Calculations on the reaction CH3CH(CH2)CH3* → CH3C(CH2)CH3* + H* on Al-terminated θ-CuAl2(001) precovered with 8.2 N per nm² (1.46 nm² cell) with optB88-vdW//rev-vdW-DF2 (remark: the same calculation in rev-vdW-DF2 missed its lab check on clean surfaces' barriers; the layer has a lower arrangement that the search missed; the surface itself rearranges; the layer rearranges into a higher form than its reference, and a lower one may exist; the search may have missed a lower arrangement of the layer; may include a further rebuilding of the surface) yield a transition-state energy relative to that on the clean surface, both referenced to the gas phase of -0.16 eV.